DFT results

formula & symmetry & system & functional & remark & result \\
\hline
Mo(110) (clean surface) & - & O atom (bonded to C, and to 3 Mo of the surface) of intact adsorbed tBuCOOH, coverage 0.89 per nm² & RPBE ΔSCF on r²SCAN+rVV10 geometries & its lab check passed, but had no case like this & O 1s binding energy (referenced to the Fermi level, calibrated to one measured line) 531.81 eV \\
surface reaction MoF$_{5}$* + SiH$_{3}$* ⟶ MoF$_{4}$* + SiH$_{3}$F* on the Si-terminated tetragonal MoSi$_{2}$(112) slab & - & - & harmonic transition-state theory on r²SCAN+rVV10//rev-vdW-DF2 & the same calculation in rev-vdW-DF2 missed its lab check on barriers; no saddle, as the path falls straight to the products; further bonds break past the saddle & lg(k$_{f}$/s⁻¹) at 200 °C, site-normalised, unit coverages 2.8; lg(k$_{f}$/s⁻¹) at 300 °C, site-normalised, unit coverages 4.3; lg(k$_{f}$/s⁻¹) at 400 °C, site-normalised, unit coverages 5.4; base-10 logarithm of the per-site reverse rate constant in s⁻¹ at 300 °C and unit coverages 6.0 \\
zinc-blende InAs & - & substitutional Sb on the In site ($\mathrm{Sb_{In}}$), charge +2, no free-carrier scattering, 1e20 defects/cm³ & r²SCAN + T-matrix and Boltzmann transport & this method missed its lab check on dopants that give free carriers; the defect's scattering is probably a little low; the host's gap nearly or wholly closes in this functional & mean phonon scattering rate at 0.5 THz due solely to defect-induced IFC changes 0.013 ns⁻¹; mean phonon scattering rate at 1 THz due solely to defect-induced IFC changes 0.47 ns⁻¹; mean phonon scattering rate at 1.5 THz due solely to defect-induced IFC changes 34 ns⁻¹; mean phonon scattering rate at 2 THz due solely to defect-induced IFC changes 34 ns⁻¹ \\
F atom elimination from C$_{6}$F$_{14}$ upon gas-phase electron capture to leave the CF$_{3}$CF$_{2}$CF$_{2}$CF$_{2}$CF$_{2}$CF$_{2}$⁻ anion & - & parent molecule: perfluorohexane & PBE0-D3(BJ)//ωB97X-D3(BJ) & not checked against measurements & thermodynamic energy threshold E$_{thr}$ at 0 K 3.24 eV \\
reaction NbCp(CO)4(g) + 2 SiHCl3(g) + 17/6 H2(g) → NbSi2(s) + 5/3 CH3CCH(g) + 4 CO(g) + 6 HCl(g) & - & - & ωB97M(2) with measured sublimation enthalpies and rev-vdW-DF2's formation energy of the solid & the same calculation in ωB97M-V missed its lab check & reaction enthalpy at 298 K 7.17 eV \\
gaseous SnMe2Et⁺ & - & singlet, cation of: ethyldimethyltin & ωB97X-D3(BJ) & - & minimum Sn–C distance between central atom and ligand 2.100 Å; longest centre–ligand distance r$_{max}$(Sn–C) 2.110 Å; C-Sn-C bond angle (min.) 119 deg; largest ∠C–Sn–C 121 deg \\
Br in place of one Co atom 3.8 Å below the Co/Si-terminated CoSi2(110) surface & - & - & rev-vdW-DF2 & this method missed its lab check on pure metals & substitution energy with Br referenced to HBr(g) − ½ H$_{2}$(g) and Co to ferromagnetic bulk Co 4.04 eV \\
zinc-blende BP & - & substitutional O on the P site ($\mathrm{O_{P}}$), charge +1, no free-carrier scattering & HSE06 (partly with r²SCAN force constants) + T-matrix and Boltzmann transport & the same calculation in r2SCAN missed its lab check on dopants that give free carriers & k$_{L}$ (300 K, defect conc. 1e17 cm⁻³) 534 W/m·K; κ$_{L}$ at 300 K with 1 × 10¹⁸ defects/cm³ 523 W/m·K; lattice heat conductivity for 1 × 10¹⁹ defects per cubic centimeter at 300 K 443 W/m·K; lattice thermal conductivity at 300 K for a defect concentration of 1 × 10²⁰ cm⁻³ 228 W/m·K; k$_{L}$ (300 K, defect conc. 1e21 cm⁻³) 78.5 W/m·K \\
gaseous SnH3(CF3)⁻ & - & doublet, anion of: trihydrido(trifluoromethyl)tin & ωB97X-D3(BJ) & - & highest H Hirshfeld spin population 0.20; Hirshfeld-integrated spin density ρ$_{s}$ on the trifluoromethyl group 0.24 \\
amorphous In-Ga-O with In:Ga = 1:1 & - & 36 Ga atoms, defect-free, quenched sample 3 & r²SCAN & not checked against measurements; a learned potential made the glass & standard deviation of per-atom Ga 1s binding-energy shifts in the initial-state approximation 0.17 eV; lowest initial-state Ga 1s core-level shift (CLS) with respect to the mean binding energy -0.39 eV; maximum initial-state Ga 1s CLS (site BE minus the atoms' mean BE) 0.25 eV \\
ceria (CeO$_{2}$) & - & substitutional Zn on the Ce site ($\mathrm{Zn_{Ce}}$) & r²SCAN & - & Bader charge of the Zn atom in charge state +4 1.40 e; Bader charge of the Zn atom in charge state +3 1.40 e; Bader charge of the Zn atom in charge state +2 1.41 e; Bader charge of the Zn atom in charge state +1 1.39 e; Bader charge of the Zn atom in charge state 0 1.39 e; Bader charge of the Zn atom in charge state -2 1.38 e \\
cubic Y$_{2}$O$_{3}$ & - & diffusion of O-site N via O vacancies, path: the lowest for long-range travel, charge +1 & GGA-PBEsol & a rival form or path lies close; not checked against measurements & ΔP$_{min}$, lowest principal value of the transition-state elastic dipole tensor less the orientational average of the ground-state one (P > 0 for expansion) -0.6 eV; middle eigenvalue of ΔP = P$_{saddle}$ − ⟨P$_{ground}$ state⟩, with ⟨ ⟩ the average over orientations (positive for lattice expansion) 4.3 eV; max. principal value of the migration dipole tensor, transition state minus orientational average of the ground state (> 0 for expansion) 8.8 eV \\
sapphire (Al$_{2}$O$_{3}$) & - & substitutional C on the O site ($\mathrm{C_{O}}$), charge +1, spin 1/2, about C1 symmetry & DD-PBE0 on HSE06 geometries & this charge is never the stable one & total aluminum spin population 0.10 electrons; total carbon spin population 0.69 electrons; total oxygen spin population 0.20 electrons \\
interstitial hydrogen in low-density amorphous InGaZnO$_{4}$ (4.75 g/cm³) & - & 168-atom sample no. 2, Fermi level at the conduction band minimum, against ½H2 & HISS & a learned potential made the glass; not checked against measurements; includes a lasting rearrangement of the glass & lowest formation energy over all sites for a hydroxyl next to two trapped electrons at charge -1 -0.77 eV \\
bare Ru(0001) slab & - & reaction RuO4 → RuO3* + O* at a full inhibitor layer of acetylacetone (enol) (bound by Hacac → C5H7O2* + ½ H2; 2.5 per nm²), less one molecule per cell,, 1.57 nm² cell & rev-vdW-DF2//r²SCAN+rVV10 & not checked against measurements & saddle-point energy relative to the isolated reactants -4.32 eV; E$_{TS}$(inhibited) − E$_{TS}$(uninhibited), each at its best site 0.21 eV \\
bimolecular gas-phase exchange SnCl$_{4}$ + AlI$_{3}$ → SnCl$_{3}$I + AlClI$_{2}$ & - & - & ωB97X-D3(BJ) & - & Sn-I distance (new bond, first product) 2.59 Å; BO_Mayer(Sn–I) of the new bond in product 1 1.11; Hirshfeld partial charge on the Sn atom of the first product 0.49 e \\
third intermediate in the aqueous cleavage of the Ge-O bond of GeF3-OSiH3 (a cluster model of SiGe's oxide) by water & - & 3 further explicit waters, in pure water, associative path; at this point: adduct & B3LYP-D4/C-PCM & - & distance between the central Ge and the leaving O 2.031 Å \\
gaseous SiCl2(NEtMe) & - & name: dichloro(ethylmethylamido)silicon & binary-encounter-Bethe (BEB) theory on Hartree-Fock orbitals with an ωB97M-V threshold & not checked against measurements & total electron-impact ionization cross section at 8 eV 0.0494 Å²; total electron-impact ionization cross section at 10 eV 0.327 Å²; total electron-impact ionization cross section at 12 eV 0.722 Å²; total electron-impact ionization cross section at 15 eV 2.24 Å²; total electron-impact ionization cross section at 20 eV 6.43 Å²; total electron-impact ionization cross section at 30 eV 12.6 Å² \\
gas-phase reaction SiHMe(OEt)2 → SiH(OEt)2 + Me & - & - & a collision-limit estimate on CCSD(T)//PBE0-D3(BJ) & not checked against measurements & log10 of an upper bound on the high-pressure rate constant in s⁻¹ at 200 °C -24.9; log10 of an upper bound on the high-pressure rate constant in s⁻¹ at 300 °C -17.3; log10 of an upper bound on the high-pressure rate constant in s⁻¹ at 400 °C -11.9 \\
gas-phase reaction Ru(EtCp)Et(CO)2 → Ru(EtCp)(CO)2 + Et & - & - & a collision-limit estimate on CCSD(T)//PBE0-D3(BJ) & not checked against measurements & log10 of an upper bound on the high-pressure rate constant in s⁻¹ at 200 °C -4.9; log10 of an upper bound on the high-pressure rate constant in s⁻¹ at 300 °C -0.5; log10 of an upper bound on the high-pressure rate constant in s⁻¹ at 400 °C 2.6 \\
Hf1 O4 Si1 & I4$_{1}$/amd & B–H defect pair ($\mathrm{B_{Si}}$–$\mathrm{H_{i}}$), charge 0, C1 symmetry & r²SCAN & - & length of the defect's H-O bond 0.970 Å; d(H···O) from the defect H to the closest acceptor it faces 2.183 Å; mean B–O distance (defect B to 3 O neighbours) 1.397 Å; total magnetic moment (spin contribution) 0 Bohr magnetons \\
N-decorated O vacancy near the interface of amorphous Al$_{2}$O$_{3}$ on amorphous In$_{3}$GaZn$_{2}$O$_{8}$ & - & 6.7 Å into the amorphous In3GaZn2O8 from interface 2 & HISS & one site in one model; a metastable level in HSE06; the same calculation in HSE06 missed its lab check & E$_{t}$ − E$_{v}$ (0/-1), a-In$_{3}$GaZn$_{2}$O$_{8}$ 1.74 eV \\
amorphous In-Ga-Zn-O (In:Ga:Zn = 3:1:1) & - & In atom (bonded to 5 O and 1 H; to 6 O without the defect; 1.98 Å from the defect) at an O vacancy holding one H (charge +1; as H on metal; the missing O was bonded to 3 In; nearest metals In at 2.0 Å, In at 2.1 Å, In at 2.2 Å, In at 3.2 Å and Ga at 3.6 Å) & LAK on r²SCAN geometries & such values missed their lab check, which had only other elements; a learned potential made the glass & ¹¹⁵In NMR quadrupolar coupling parameter C_Q 162 MHz \\
amorphous In-Ga-O with In:Ga = 1:5 & - & O atom (bonded to 3 Ga; 3.42 Å from the defect) at interstitial H (charge -1; as a hydroxyl; nearest metals Ga at 2.6 Å, Ga at 2.6 Å, In at 2.8 Å, Ga at 3.1 Å and Ga at 3.1 Å) & LAK on r²SCAN geometries & such values missed their lab check; a learned potential made the glass; metals trap two of the electrons, and in HSE06 such forms are almost never as stable as charge +1 & ¹⁷O quadrupolar coupling constant C_Q 4.78 MHz \\